DFT results

* RbAuSeS₂ [C2/c]: PBEsol average electron effective mass 0.48 m_e
* KNaCaSn [F-43m]: PET-MAD-S 1.6 (machine-learned potential) bulk modulus B 23 GPa
* Mg₂AlB₆ [R-3m]: HSE06 (remark: doubtful: it includes the strain energy of another functional's geometry) ΔE_mix vs. P6/mmm AlB₂ and P6/mmm MgB₂ -32.95 meV atom⁻¹
* CeAu₂Al [Fm-3m]: PET-OMat-S (machine-learned potential) volume 21.1 Å3/atom